Calculated properties

According to DFT-PBEsol, a (101)-oriented Ti<sub>4</sub>SiBi<sub>2</sub> surface (I4/mcm) (4.4 Å thick layer) has a γ<sub>surf</sub> of 1.51 J m⁻².
According to SevenNet-0 (machine-learned potential), a (100)-oriented Ag<sub>8</sub>Cu surface (C2/m) (8.7 Å thick layer) has a γ<sub>surf</sub> of 0.88 J m⁻².
According to PET-OMat-S (machine-learned potential), a (10-10)-oriented ZrNb<sub>2</sub>CN<sub>2</sub> surface (P-3m1) (5.5 Å thick layer) has a γ<sub>surf</sub> of 2.21 J m⁻².
At the DFT-HSE06 level, the (10-10) surface of Sc3Ru2IrAl3 (P-62m) (5.9 Å film) (remark: doubtful: it includes the strain energy of another functional's geometry) shows a γ<sub>surf</sub> of 1.75 J m⁻².
At the DFT-PBEsol level, a (11-20)-oriented SrNiH<sub>6</sub> surface (R-3m) (4.7 Å thick layer) shows a γ<sub>surf</sub> of 0.56 J m⁻².
According to vdW-DF3-opt2, a (0001)-oriented Pt<sub>4</sub>B surface (R-3m) (5.3 Å thick layer) (remark: doubtful: it includes the strain energy of another functional's geometry) has a γ<sub>surf</sub> of 1.52 J m⁻².
According to HISS, a (11-20)-oriented MnFe<sub>2</sub>Ni surface (R-3m) (4.9 Å thick layer) (remark: doubtful: it includes the strain energy of another functional's geometry) has a γ<sub>surf</sub> of 1.42 J m⁻².
According to DFT (LDA), a (11-20)-oriented KTiS<sub>2</sub> surface (R3m) (5.3 Å thick layer) (remark: doubtful: it includes the strain energy of another functional's geometry) has a γ<sub>surf</sub> of 0.61 J m⁻².